Simulation summary

The recoil ejection of H from the surface of amorphous SiO2 with 2.1 OSiMe3 and 2.1 OH per nm² (H knocked outward at 0° to the surface normal, no atom higher, 1 H-C bond to the substrate, 1.45 nm² supercell at 0 K) was studied in PBEsol on r²SCAN geometries (remark: not checked against measurements; a learned potential made the glass), where its frozen-atom removal energy (to take neutral H far away with every atom frozen) equals 5.07 eV.
Within PBEsol on r²SCAN geometries, the recoil ejection of TiO from the surface of TiN (100) (bare starting surface, added oxygen coverage 2.8 nm⁻²) (center-of-mass impulse on TiO along the outward normal, with its Ti atom 1.65 Å below the highest atom and 5 Ti-N bonds to the substrate, cell area 0.71 nm², T = 0 K) (remark: not checked against measurements) is found to have a frozen-atom removal energy (to take neutral TiO far away with every atom frozen) of 7.95 eV.